Computed values

When Ba2Ca2BiAsO in I4mm is calculated with r²SCAN+rVV10 and r²SCAN, the effective LO phonon energy ħω_LO is 24 meV.
We ran r²SCAN+rVV10 and r²SCAN on ordered Zr₀.₇₅Ti₀.₂₅S₂ in R3̄m, No. 166 and found that its effective LO phonon energy ħω_LO is 35 meV.
We ran r²SCAN+rVV10 and r²SCAN on PtP₂S₆ in C2, No. 5 and found that its effective LO phonon energy ħω_LO is 43 meV.
We ran r²SCAN+rVV10 and r²SCAN on Sr3As2 in Pnma and found that its effective LO phonon energy ħω_LO is 21 meV.
When CaZrV₂O₈ in I4̄m2, No. 119 is calculated with r2SCAN meta-GGA, the effective LO phonon energy ħω_LO is 69 meV.
When BaSn₂S₃ in P2₁/m, No. 11 is calculated with r²SCAN+rVV10 and r²SCAN, the effective LO phonon energy ħω_LO is 26 meV.
We ran r²SCAN+rVV10 and r²SCAN on Sr₃Si₂As₄ in C2/c, No. 15 and found that its effective LO phonon energy ħω_LO is 24 meV.
We ran r2SCAN meta-GGA on NbN in I4₁md, No. 109 and found that its effective LO phonon energy ħω_LO is 68 meV.
We ran r2SCAN meta-GGA on type-II clathrate Ge and found that its effective LO phonon energy ħω_LO is 19 meV.
We ran r²SCAN+rVV10 and r²SCAN on CsSm2CuSe4 in Cmcm and found that its effective LO phonon energy ħω_LO is 23 meV.
We ran r²SCAN+rVV10 and r²SCAN on ZnIn₂Te₂Se₂ in C2, No. 5 and found that its effective LO phonon energy ħω_LO is 23 meV.
When La2O2Se in I4/mmm is calculated with r2SCAN meta-GGA, the effective LO phonon energy ħω_LO is 38 meV.
When MgCd3Se4 in P-43m is calculated with r²SCAN+rVV10 and r²SCAN, the effective LO phonon energy ħω_LO is 27 meV.
When TlTmTe₂ in R3̄m, No. 166 is calculated with r²SCAN+rVV10 and r²SCAN, the effective LO phonon energy ħω_LO is 16 meV.
When CdIn4P4S in R3m is calculated with r²SCAN+rVV10 and r²SCAN, the effective LO phonon energy ħω_LO is 39 meV.
We ran r2SCAN meta-GGA on Zn₃ScGaO₆ in R3m, No. 160 and found that its effective LO phonon energy ħω_LO is 70 meV.
We ran r2SCAN meta-GGA on K₂Zn₃O₄ in C2/c, No. 15 and found that its effective LO phonon energy ħω_LO is 50 meV.
We ran r²SCAN+rVV10 and r²SCAN on KNdTe₄ in P4/nbm, No. 125 and found that its effective LO phonon energy ħω_LO is 18 meV.
We ran r2SCAN meta-GGA on Mg2GeSe4 in Pnma and found that its effective LO phonon energy ħω_LO is 35 meV.
When Zn₂BeO₃ in Imm2, No. 44 is calculated with r2SCAN meta-GGA, the effective LO phonon energy ħω_LO is 81 meV.
We ran r²SCAN+rVV10 and r²SCAN on β-AgI and found that its effective LO phonon energy ħω_LO is 15 meV.
We ran r2SCAN meta-GGA on NdTa7O19 in P-6c2 and found that its effective LO phonon energy ħω_LO is 81 meV.
When CdIn₂Se₄ in I4̄2m, No. 121 is calculated with r²SCAN+rVV10 and r²SCAN, the effective LO phonon energy ħω_LO is 23 meV.
We ran r2SCAN meta-GGA on LaHo₃S₆ in P2₁/m, No. 11 and found that its effective LO phonon energy ħω_LO is 37 meV.